According to HSE12, the (100) facet of BaCu2GaS4 (barium copper gallium sulfide) (I-42m, No. 121) (thickness t = 15.8 Å) (remark: doubtful: the cell's symmetry or starting geometry may have kept it from a lower structure) has a density of states within about 0.2 eV of the Fermi level of 0.380 states/eV per atom.
At the mBEEF level, a neutral Li-on-Sn antisite (site 1 of 2) in NaLiSn2Br6 (R3) (30-atom cell, from the pure elements) (remark: doubtful: it includes the strain energy of another functional's geometry) shows a defect formation energy of -1.23 eV.
At the r2SCAN level, a neutral Te-site vacancy (next to 3 Cu and 1 Ta) in Cu6TaVTe8 (copper tantalum vanadium telluride) (P-4m2, No. 115) (32-atom cell, chemical potentials of the pure elements) shows a defect formation energy of 3.77 eV.
According to PBEsol, the (001) facet of HfTiCu intermetallic (P4/nmm, No. 129) (thickness t = 10.6 Å) has a theoretical band gap of 0.00 eV.
At the GFN1-xTB (tight binding) level, Al4NPAs2 (I-42m, No. 121) shows a shear modulus (Hill average) of 32.90 GPa, a Young's modulus (Hill average) of 85.85 GPa, an elastic constant C11 of 106.4 GPa, an elastic constant C12 of 60.65 GPa, an elastic constant C13 of 57.05 GPa and an elastic constant C33 of 97.90 GPa.
According to r2SCAN, Zn substituting for Al (site 2 of 2) in Ga2AlAs3 (R3) (1 in 4) has a substitution energy of 1.20 eV.
At the PBE0 level, an Y dopant on a Sc site (site 3 of 5) in Sc5Cu5O13 (scandium copper oxide) (P1, No. 1) (with 20% yttrium) (remark: doubtful) shows a theoretical widest gap near the Fermi level of 1.260 eV, a theoretical gap between filled and empty levels of 1.260 eV, a net spin moment of the cell of 2 μB and a largest spin moment on one atom of 0.692 μB.
At the PBEsol level, ε-In2S3(11-20) (thickness t = 9.9 Å) shows an ionization potential of 6.16 eV.
According to LDA, a neutral Mg interstitial in MgY2Ni intermetallic (P4/mmm, No. 123) (32-atom cell, chemical potentials of the pure elements) (remark: doubtful: it includes the strain energy of another functional's geometry) has a defect formation energy of 0.10 eV.
According to PBEsol, a Mn dopant on a Co site in CoPtO2 delafossite (1 in every 7 substituted) has a density of states within about 0.4 eV of the Fermi level of 0.408 states/eV per atom, a spin polarisation near the Fermi level of -24.83 %, a net spin moment of the cell of 2.163 μB and a largest spin moment on one atom of 2.144 μB.
At the r2SCAN level, a neutral Rh-on-Ti antisite (site 2 of 2) in Ti2Mn2Rh2GaAl (P-4m2) (32-atom cell, from the pure elements) (remark: doubtful: the cells may be in different spin or electronic states, so their differences needn't come from the stated change) shows a defect formation energy of 0.74 eV.
At the r2SCAN+SOC level, Sc2PdPt8Bi (Cm) (close pair) shows a density of states within about 0.4 eV of the Fermi level of 0.488 states/eV per atom.
According to r2SCAN, La substituting for Ca in Ca2Pd4Ge3Si (C222) (1 in 6) has a lattice constant a of 5.964 Å, a lattice constant b of 6.063 Å, a lattice constant c of 10.26 Å, a mean distance from the doped site to its 16 nearest neighbours of 3.311 Å and a change in volume per atom of 0.818 %.
According to r2SCAN, VSe (Pnma) has a reflectance at 589 nm of 46.90 %, a refractive index at 589 nm of 3.370, a refractive index at 193 nm of 1.743 and an extinction coefficient at 193 nm of 2.276.
According to r2SCAN+D3(BJ)-ATM, a neutral Sc interstitial in BiSc2SbTe6 (Cm, No. 8) (30-atom cell, chemical potentials of the pure elements) has a defect formation energy of -1.50 eV.
At the optB88-vdW level, a neutral C interstitial in Hf4Nb2Al3C3 (C2/c) (24-atom cell) shows a density of states within about 0.4 eV of the Fermi level of 0.376 states/eV per atom.
According to MACE-MPA-0 (machine-learned potential), neutral antisite Zn on the Na sublattice in NaZnP (sodium zinc phosphide) (P63/mmc, No. 194) (24-atom cell, chemical potentials of the pure elements) has a defect formation energy of 1.79 eV.
At the r2SCAN level, a Bi dopant on a Ta site in TaPd intermetallic (P4/nmm, No. 129) (1 in every 16 substituted) shows a density of states within about 0.4 eV of the Fermi level of 0.499 states/eV per atom.
According to PBEsol, a Ti dopant on a Ca site in Ca3Bi2Sb (calcium bismuth antimonide) (P63/mcm, No. 193) (with 8.33% titanium) has a theoretical gap between filled and empty levels of 0.000 eV.
According to HSE06, the (100) surface of ScHf2Zn9 (C2/m) (12.5 Å film) (remark: doubtful: it includes the strain energy of another functional's geometry) has a surface energy of 1.47 J/m².
According to HSE06, a N dopant on an O site in Fe3AuO (iron gold oxide) (Cmcm, No. 63) (1 in every 6 substituted) has a substitution energy of 2.35 eV.
According to r2SCAN, a neutral Al vacancy (site 3 of 3) in Ba2GaAl4Si3 (P-4m2) (40-atom cell) has a density of states within about 0.4 eV of the Fermi level of 0.278 states/eV per atom.
At the PBEsol level, a P dopant on a Se site (next to 1 Ca and 3 Mo) in Chevrel phase Mo6CaSe8 (1 in every 16 substituted) shows a density of states within about 0.4 eV of the Fermi level of 0.464 states/eV per atom.
At the HSE12 level, Al6AsSb5 (C2) (remark: doubtful) shows a mean electron mass of 0.28 electron masses.